{"formula": "α-ThSi2-type LaGe₂", "sg": "I4₁/amd, #141", "case": "(103) surface, outermost layer Ge, subsurface LaGe", "xc": "DFT (r2SCAN)", "tensile surface stress averaged over directions [N/m]": 1.3}
{"formula": "BaZn₃ScGaO₇", "sg": "P6₃mc, #186", "case": "(112̄0) surface, outermost layer a half layer of Zn₂O₄, subsurface BaZnScGaO₃, from the bulk band edges", "xc": "hybrid DFT (HSE06)", "electron affinity [eV]": 2.80}
{"formula": "monoclinic HfO₂", "case": "nearest-neighbor Mg(Hf)–Y(Hf) pair", "xc": "DFT (r2SCAN)", "remark": "the host may rearrange around Mg_Hf–Y_Hf(+1)", "transition level above valence band (+1/0) [eV]": -0.01}
{"formula": "double perovskite Ca₂AlTaO₆", "case": "(010) surface, outermost layer a half layer of O, subsurface a half layer of O, Ca, O, AlTa, O, Ca and 2 O", "xc": "DFT (r2SCAN)", "filled surface states above valence top [eV]": 0.70, "tensile surface stress averaged over directions [N/m]": 0.7}
{"formula": "RbMnCl3", "sg": "Pm-3m", "case": "(211) surface, ending in half a plane of Cl over RbMnCl, from the bulk band edges", "xc": "hybrid DFT (HSE06)", "electron affinity [eV]": 2.81}
{"formula": "enargite-type Cu₃PSe₄", "case": "(100) surface, outermost layer Cu₂Se₂, subsurface CuPSe₂, from the bulk band edges", "xc": "hybrid DFT (HSE06)", "electron affinity [eV]": 4.92}
{"formula": "ZrBe₅", "sg": "P6/mmm, #191", "case": "(101̄0) surface, outermost layer Be, subsurface 2 Be", "xc": "DFT (r2SCAN)", "work function [eV]": 4.67}
{"formula": "BaAg2VS4", "sg": "I222", "case": "(001) surface, ending in Ag over 2 S", "xc": "DFT (r2SCAN)", "work function [eV]": 4.93}